Relaxed structures from a DFT study of P on As's site at the As core of the 30° Shockley partial in GaAs (F-43m)

They can include metastable forms and reference structures, such as a clean host or a free molecule. Learned potentials proposed many of the starting structures, and made any amorphous part.

The defect in the dipole's cell (As287Ga288P), relaxed in r2SCAN:
576
Lattice="21.4436 -19.6645 0.9696 20.3312 19.6645 -0.8532 0 0 16.0337" pbc="T T T"
As 12.495 9.408 -0.36
Ga 28.723 10.224 -0.287
As 17.195 6.132 -0.184
As 24.151 6.121 -0.152
Ga 19.516 6.941 -0.151
Ga 26.457 6.936 -0.206
As 19.489 9.394 -0.164
As 26.426 9.388 -0.209
Ga 14.83 10.216 -0.233
Ga 21.806 10.206 -0.158
As 14.856 12.676 -0.206
Ga 24.116 13.477 -0.151
As 21.912 2.85 -0.072
Ga 17.259 3.681 -0.119
Ga 24.218 3.669 -0.098
As 21.806 12.661 -0.122
Ga 17.188 13.488 -0.132
As 24.136 15.93 -0.075
Ga 15.208 0.415 0.046
Ga 22.024 0.398 0.045
As 17.253 15.944 -0.046
Ga 19.584 16.778 -0.02
As 12.964 -0.463 0.137
Ga 26.861 -2.858 0.237
Ga 12.99 -2.921 0.29
As 29.295 -6.936 0.402
As 31.644 -3.585 0.395
Ga 10.727 -6.302 0.464
Ga 31.624 -6.067 0.495
As 10.757 -3.89 0.468
As 8.392 -7.007 0.596
Ga 6.097 -2.902 0.72
As 6.149 -0.429 0.842
Ga 34.001 -2.806 0.861
Ga 3.91 0.444 0.957
As 41.228 -0.423 1.098
Ga 38.937 0.412 1.16
As 4.224 2.885 1.202
As 34.164 -0.364 1.279
Ga 6.588 3.678 1.263
As 6.639 6.138 1.367
Ga 34.489 3.748 1.505
As 34.526 6.191 1.536
Ga 8.982 6.93 1.558
Ga 11.329 10.255 1.618
As 9.585 -0.621 1.7
As 11.428 2.811 1.683
As 32.19 2.995 1.675
As 13.69 6.132 1.722
Ga 29.908 6.996 1.672
As 29.891 9.436 1.694
Ga 13.743 3.676 1.799
Ga 27.679 3.677 1.85
As 27.622 6.134 1.79
Ga 16.018 6.946 1.806
As 16.002 9.403 1.785
As 22.962 9.388 1.842
Ga 18.327 10.214 1.838
Ga 25.271 10.201 1.804
As 25.264 12.653 1.835
As 18.431 2.856 1.91
As 25.382 2.855 1.91
Ga 20.744 3.67 1.92
As 20.679 6.122 1.862
Ga 22.992 6.935 1.853
As 18.341 12.67 1.875
Ga 20.661 13.487 1.893
As 23.218 -0.421 2.048
As 30.043 -0.408 1.955
Ga 25.519 0.402 2.009
As 20.711 15.943 1.977
Ga 23.027 16.775 1.958
As 16.269 -0.415 2.109
Ga 11.766 0.396 2.065
Ga 18.57 0.408 2.068
As 18.732 -16.788 2.208
Ga 21.043 -15.957 2.175
As 21.042 -3.685 2.19
Ga 16.409 -2.867 2.216
Ga 23.355 -2.871 2.192
As 21.107 -13.502 2.251
Ga 16.498 -12.669 2.312
Ga 23.427 -12.685 2.261
As 16.502 -10.218 2.335
As 23.45 -10.228 2.289
Ga 18.81 -9.405 2.291
Ga 25.775 -9.415 2.333
As 18.789 -6.953 2.274
As 25.768 -6.958 2.306
Ga 21.101 -6.138 2.257
As 14.117 -3.705 2.309
As 28.052 -3.679 2.285
Ga 30.373 -2.821 2.321
Ga 14.156 -6.159 2.353
Ga 28.093 -6.135 2.378
Ga 9.557 -3.008 2.396
Ga 32.17 0.654 2.377
As 30.45 -10.258 2.484
Ga 11.875 -9.437 2.466
As 11.859 -6.992 2.492
As 32.794 -6.934 2.535
Ga 7.235 -6.2 2.615
As 7.252 -3.755 2.668
Ga 7.493 0.413 2.727
Ga 35.136 -6.149 2.757
As 35.192 -3.691 2.843
Ga 37.548 -2.889 2.937
As 2.842 -0.424 2.969
Ga 0.556 0.42 3.033
As 37.792 -0.435 3.146
Ga 35.509 0.368 3.244
As 7.801 2.823 3.259
As 35.617 2.857 3.46
Ga 10.173 3.587 3.61
As 10.165 6.072 3.595
Ga 33.378 6.991 3.56
As 12.495 9.407 3.65
Ga 31.084 3.847 3.69
As 31.05 6.262 3.68
Ga 12.493 6.932 3.7
Ga 28.736 10.223 3.719
As 14.926 2.855 3.846
As 28.841 2.861 3.842
As 17.19 6.125 3.826
Ga 26.465 6.947 3.8
As 19.49 9.393 3.844
As 26.432 9.398 3.798
Ga 14.828 10.221 3.777
As 14.848 12.684 3.806
As 21.916 2.853 3.934
Ga 17.253 3.671 3.895
Ga 24.219 3.669 3.908
As 24.159 6.124 3.854
Ga 19.512 6.938 3.859
Ga 21.808 10.209 3.851
As 21.818 12.667 3.884
Ga 17.18 13.489 3.882
Ga 24.131 13.487 3.857
As 24.183 15.946 3.929
Ga 22.058 0.402 4.042
Ga 28.913 0.38 3.98
As 17.235 15.945 3.974
Ga 19.563 16.775 3.995
As 19.763 -0.418 4.062
As 26.626 -0.423 4.057
Ga 15.05 0.41 4.084
As 22.187 -16.783 4.172
Ga 17.579 -15.963 4.231
Ga 24.515 -15.953 4.183
As 17.576 -3.689 4.218
As 24.53 -3.693 4.22
Ga 19.878 -2.869 4.185
As 12.722 -0.435 4.194
As 17.639 -13.504 4.299
As 24.585 -13.498 4.268
Ga 19.949 -12.683 4.264
Ga 26.918 -12.688 4.33
As 19.965 -10.226 4.292
Ga 22.281 -9.411 4.29
As 15.327 -6.963 4.341
As 22.265 -6.956 4.271
Ga 17.63 -6.141 4.28
Ga 24.586 -6.146 4.295
Ga 12.938 -2.884 4.299
Ga 26.848 -2.867 4.253
As 13.048 -10.237 4.437
As 26.952 -10.226 4.35
Ga 15.349 -9.412 4.352
As 29.299 -6.933 4.409
As 31.66 -3.583 4.4
Ga 29.285 -9.406 4.46
Ga 10.668 -6.137 4.484
Ga 31.63 -6.066 4.501
As 10.633 -3.654 4.495
As 8.383 -6.993 4.604
Ga 6.171 -2.901 4.721
As 6.426 -0.438 4.809
Ga 34.042 -2.844 4.854
Ga 4.097 0.416 4.934
Ga 32.257 0.65 4.861
As 41.158 -0.424 5.127
Ga 38.869 0.415 5.202
As 4.251 2.872 5.201
As 34.381 -0.431 5.275
Ga 6.599 3.675 5.259
As 6.648 6.137 5.365
Ga 34.511 3.754 5.485
As 34.534 6.196 5.545
As 32.228 2.975 5.638
Ga 8.988 6.93 5.559
Ga 11.329 10.257 5.626
As 11.386 2.787 5.716
As 13.677 6.115 5.735
Ga 29.902 7.005 5.71
As 29.889 9.442 5.714
Ga 13.723 3.651 5.817
Ga 27.67 3.682 5.828
As 27.617 6.138 5.799
Ga 16.01 6.937 5.814
As 15.998 9.395 5.791
Ga 18.326 10.208 5.845
Ga 25.27 10.196 5.814
As 25.257 12.646 5.849
As 30.243 -0.351 5.948
As 18.437 2.857 5.916
As 25.374 2.854 5.919
Ga 20.749 3.67 5.927
As 20.681 6.122 5.869
Ga 22.994 6.934 5.858
As 22.96 9.386 5.85
As 18.344 12.664 5.879
Ga 20.664 13.486 5.896
Ga 18.59 0.407 6.04
Ga 25.48 0.401 6.047
As 20.719 15.943 5.974
Ga 23.035 16.781 5.951
As 16.297 -0.42 6.058
As 23.19 -0.424 6.075
As 18.717 -16.786 6.221
Ga 21.033 -15.955 6.187
As 21.038 -3.687 6.206
Ga 16.409 -2.872 6.21
Ga 23.35 -2.874 6.205
As 21.102 -13.5 6.261
Ga 16.504 -12.665 6.319
Ga 23.422 -12.677 6.271
As 16.503 -10.216 6.349
As 23.451 -10.221 6.298
Ga 18.811 -9.404 6.303
Ga 25.778 -9.408 6.343
As 18.786 -6.951 6.289
As 25.776 -6.949 6.314
Ga 14.159 -6.16 6.346
Ga 21.098 -6.139 6.27
As 14.116 -3.707 6.285
As 28.075 -3.66 6.289
Ga 30.402 -2.784 6.319
Ga 11.624 0.386 6.274
Ga 11.875 -9.441 6.441
As 11.863 -6.999 6.435
Ga 28.105 -6.121 6.385
As 30.452 -10.258 6.49
As 32.791 -6.932 6.547
Ga 7.228 -6.214 6.634
Ga 9.522 -3.007 6.625
As 7.225 -3.774 6.715
Ga 35.131 -6.146 6.777
As 35.177 -3.687 6.879
As 2.876 -0.417 6.911
Ga 7.352 0.435 6.944
Ga 37.528 -2.877 6.958
Ga 0.585 0.421 6.99
As 37.711 -0.417 7.202
As 9.516 -0.614 7.254
Ga 35.414 0.445 7.334
As 7.759 2.854 7.288
As 35.601 2.903 7.48
Ga 10.148 3.605 7.634
As 10.155 6.084 7.607
Ga 33.37 6.998 7.568
Ga 31.086 3.729 7.675
As 31.069 6.182 7.678
Ga 12.489 6.935 7.709
As 12.495 9.408 7.657
Ga 28.723 10.223 7.73
As 28.813 2.885 7.839
As 17.195 6.133 7.834
Ga 26.457 6.935 7.812
As 26.426 9.387 7.808
Ga 14.83 10.216 7.784
As 14.857 12.677 7.812
Ga 29 0.44 7.912
As 14.947 2.853 7.853
As 21.912 2.85 7.945
Ga 17.26 3.682 7.899
Ga 24.217 3.669 7.919
As 24.151 6.121 7.865
Ga 19.517 6.941 7.866
As 19.489 9.394 7.854
Ga 21.806 10.207 7.859
As 21.806 12.661 7.895
Ga 17.189 13.489 7.885
Ga 24.116 13.477 7.867
As 24.139 15.931 7.941
As 26.699 -0.41 8.033
As 17.254 15.944 7.971
Ga 19.585 16.778 7.998
As 19.718 -0.416 8.083
Ga 15.212 0.414 8.071
Ga 22.022 0.398 8.062
As 22.194 -16.784 8.172
Ga 17.58 -15.958 8.247
Ga 24.523 -15.955 8.181
As 17.558 -3.684 8.229
As 24.541 -3.685 8.226
Ga 19.863 -2.867 8.195
As 12.967 -0.455 8.162
As 17.639 -13.501 8.31
As 24.589 -13.5 8.268
Ga 19.95 -12.682 8.275
Ga 26.923 -12.695 8.333
As 19.969 -10.226 8.301
Ga 22.285 -9.409 8.3
As 22.272 -6.954 8.279
Ga 17.617 -6.138 8.29
Ga 24.592 -6.14 8.302
Ga 12.986 -2.916 8.306
Ga 26.861 -2.858 8.254
As 13.026 -10.215 8.448
As 26.952 -10.231 8.357
Ga 15.336 -9.409 8.361
As 15.31 -6.957 8.353
As 29.295 -6.937 8.419
As 31.644 -3.585 8.412
Ga 29.285 -9.411 8.468
Ga 10.729 -6.303 8.487
Ga 31.624 -6.067 8.512
As 10.756 -3.894 8.494
As 8.392 -7.008 8.613
Ga 6.101 -2.901 8.736
Ga 34.001 -2.807 8.878
As 6.142 -0.427 8.874
Ga 3.905 0.443 8.982
As 41.232 -0.423 9.117
Ga 38.94 0.412 9.178
As 4.221 2.885 9.22
As 34.164 -0.364 9.295
Ga 6.581 3.687 9.283
As 6.637 6.144 9.386
Ga 34.489 3.748 9.522
As 34.526 6.191 9.552
Ga 8.982 6.929 9.575
Ga 11.329 10.255 9.635
As 11.426 2.808 9.703
As 32.19 2.995 9.691
As 13.689 6.131 9.739
Ga 29.908 6.997 9.689
As 29.891 9.437 9.712
As 9.582 -0.621 9.778
Ga 13.741 3.675 9.816
As 27.622 6.134 9.807
Ga 16.017 6.946 9.823
As 16.001 9.402 9.802
Ga 25.271 10.201 9.821
As 18.43 2.856 9.928
As 25.382 2.855 9.927
Ga 20.744 3.67 9.937
Ga 27.679 3.678 9.867
As 20.679 6.122 9.879
Ga 22.992 6.935 9.87
As 22.962 9.388 9.859
Ga 18.327 10.213 9.855
As 18.341 12.67 9.892
As 25.263 12.652 9.852
Ga 20.662 13.488 9.91
As 30.043 -0.408 9.971
Ga 25.519 0.402 10.025
As 20.713 15.944 9.994
Ga 23.029 16.775 9.976
As 16.268 -0.414 10.136
As 23.218 -0.421 10.064
Ga 11.764 0.395 10.099
Ga 18.569 0.408 10.088
As 18.732 -16.789 10.226
Ga 21.044 -15.958 10.193
As 21.042 -3.686 10.207
Ga 16.406 -2.866 10.235
Ga 23.355 -2.872 10.209
As 21.107 -13.503 10.268
Ga 16.498 -12.668 10.329
Ga 23.427 -12.685 10.279
As 23.45 -10.228 10.306
Ga 18.811 -9.405 10.307
As 18.788 -6.952 10.29
As 25.768 -6.959 10.324
Ga 21.101 -6.138 10.274
As 14.113 -3.701 10.327
As 28.052 -3.679 10.301
Ga 30.373 -2.821 10.338
As 16.502 -10.218 10.352
Ga 25.775 -9.416 10.35
Ga 14.153 -6.155 10.37
Ga 28.093 -6.135 10.395
Ga 9.557 -3.007 10.428
Ga 32.171 0.655 10.393
As 30.45 -10.259 10.502
Ga 11.874 -9.434 10.486
As 11.857 -6.989 10.518
As 32.794 -6.934 10.553
Ga 7.234 -6.201 10.631
As 7.253 -3.757 10.685
Ga 35.136 -6.149 10.774
Ga 7.497 0.412 10.761
As 35.192 -3.692 10.86
Ga 37.548 -2.889 10.954
As 2.845 -0.424 10.997
Ga 0.558 0.42 11.055
As 37.792 -0.436 11.163
Ga 35.509 0.367 11.26
As 7.795 2.826 11.274
As 35.617 2.857 11.477
Ga 10.167 3.582 11.63
As 10.163 6.069 11.613
Ga 33.379 6.99 11.577
Ga 31.084 3.847 11.706
As 31.05 6.262 11.696
Ga 12.491 6.93 11.718
As 12.495 9.405 11.667
Ga 28.737 10.225 11.736
As 17.188 6.124 11.843
Ga 26.465 6.948 11.817
As 26.433 9.4 11.815
Ga 14.827 10.22 11.794
As 14.847 12.683 11.823
As 14.922 2.853 11.864
As 28.841 2.861 11.858
Ga 17.25 3.67 11.912
Ga 24.22 3.67 11.925
As 24.159 6.124 11.871
Ga 19.511 6.938 11.876
As 19.49 9.393 11.861
Ga 21.808 10.21 11.868
As 21.819 12.667 11.902
Ga 17.18 13.488 11.899
Ga 24.133 13.487 11.874
As 24.185 15.946 11.947
Ga 28.913 0.38 11.996
As 21.917 2.853 11.951
As 17.235 15.944 11.991
Ga 19.563 16.775 12.012
As 19.765 -0.418 12.08
As 26.627 -0.423 12.074
Ga 15.041 0.409 12.111
Ga 22.06 0.402 12.059
As 22.187 -16.783 12.191
Ga 17.579 -15.963 12.247
Ga 24.516 -15.954 12.202
As 17.576 -3.69 12.234
As 24.53 -3.693 12.237
Ga 19.878 -2.869 12.202
As 12.709 -0.432 12.234
As 17.64 -13.504 12.315
As 24.586 -13.499 12.287
Ga 19.95 -12.683 12.281
As 19.965 -10.226 12.309
Ga 22.282 -9.411 12.307
As 22.265 -6.956 12.288
Ga 17.63 -6.142 12.296
Ga 24.586 -6.146 12.312
Ga 12.933 -2.879 12.317
Ga 26.848 -2.867 12.27
Ga 26.918 -12.689 12.352
As 26.952 -10.226 12.369
Ga 15.349 -9.411 12.368
As 15.327 -6.963 12.357
As 29.299 -6.933 12.426
As 31.66 -3.583 12.416
As 13.049 -10.239 12.454
Ga 29.285 -9.407 12.478
Ga 10.665 -6.126 12.512
Ga 31.63 -6.066 12.518
As 10.626 -3.641 12.533
As 8.384 -6.99 12.621
Ga 6.174 -2.902 12.738
As 6.441 -0.442 12.841
Ga 34.041 -2.844 12.871
Ga 32.256 0.65 12.877
Ga 4.109 0.414 12.961
As 41.155 -0.425 13.145
Ga 38.867 0.416 13.219
As 4.254 2.872 13.22
As 34.381 -0.431 13.291
Ga 6.604 3.667 13.283
As 6.65 6.131 13.386
Ga 34.511 3.753 13.501
As 34.534 6.194 13.561
Ga 8.987 6.93 13.576
Ga 11.328 10.257 13.642
As 11.37 2.764 13.738
As 32.228 2.975 13.655
Ga 29.903 7.005 13.727
As 29.889 9.442 13.731
Ga 13.711 3.637 13.834
Ga 27.67 3.682 13.845
As 13.671 6.104 13.752
As 27.617 6.138 13.815
Ga 16.005 6.931 13.831
As 15.996 9.391 13.808
Ga 25.273 10.201 13.831
As 18.438 2.857 13.933
As 25.375 2.854 13.936
Ga 20.749 3.671 13.944
As 20.682 6.123 13.885
Ga 22.995 6.936 13.875
As 22.963 9.389 13.867
Ga 18.324 10.206 13.862
As 18.343 12.663 13.896
As 25.264 12.653 13.866
Ga 20.663 13.485 13.913
As 30.243 -0.351 13.965
As 20.718 15.942 13.991
Ga 23.034 16.779 13.967
As 16.3 -0.422 14.075
As 23.191 -0.424 14.092
Ga 18.592 0.408 14.057
Ga 25.482 0.401 14.064
As 18.717 -16.786 14.238
Ga 21.033 -15.955 14.204
As 21.039 -3.687 14.222
Ga 16.409 -2.874 14.227
Ga 23.35 -2.874 14.221
As 21.102 -13.5 14.278
Ga 16.504 -12.666 14.335
Ga 23.422 -12.677 14.288
As 23.45 -10.221 14.315
Ga 18.812 -9.404 14.319
As 18.787 -6.952 14.305
As 25.776 -6.949 14.332
Ga 21.099 -6.14 14.286
As 14.117 -3.708 14.3
As 28.075 -3.659 14.306
Ga 30.402 -2.784 14.336
Ga 11.558 0.354 14.321
As 16.503 -10.216 14.365
Ga 25.777 -9.408 14.36
Ga 14.161 -6.16 14.363
Ga 28.105 -6.121 14.402
As 30.451 -10.258 14.507
Ga 11.876 -9.443 14.457
As 11.864 -7.001 14.452
As 32.79 -6.932 14.563
Ga 7.236 -6.203 14.651
As 7.234 -3.759 14.735
Ga 9.52 -2.941 14.663
Ga 35.131 -6.146 14.794
As 35.176 -3.688 14.896
As 2.874 -0.418 14.927
Ga 37.527 -2.877 14.975
Ga 0.584 0.421 15.007
Ga 7.428 0.396 14.968
As 37.708 -0.417 15.219
P 9.521 -0.626 15.317
As 7.772 2.833 15.305
Ga 35.412 0.445 15.351
As 35.601 2.903 15.498
Ga 10.147 3.61 15.649
As 10.156 6.086 15.623
Ga 33.371 6.995 15.584
Ga 31.086 3.728 15.692
As 31.07 6.181 15.694
Ga 12.49 6.935 15.725
Ga 29 0.44 15.929
As 14.945 2.852 15.869
As 28.813 2.884 15.856
As 19.721 -0.416 16.098
As 26.699 -0.41 16.05
As 22.195 -16.783 16.189
Ga 24.524 -15.956 16.198
As 17.56 -3.685 16.245
As 24.541 -3.685 16.243
Ga 19.865 -2.867 16.211
Ga 17.58 -15.958 16.264
As 17.639 -13.5 16.327
As 24.589 -13.5 16.285
Ga 19.949 -12.682 16.292
As 19.969 -10.225 16.318
Ga 22.285 -9.409 16.317
As 22.272 -6.954 16.296
Ga 17.618 -6.139 16.307
Ga 24.592 -6.14 16.319
Ga 26.923 -12.697 16.351
As 26.952 -10.232 16.375
Ga 15.337 -9.411 16.377
As 15.312 -6.959 16.369
As 13.027 -10.218 16.463
Ga 29.284 -9.41 16.484
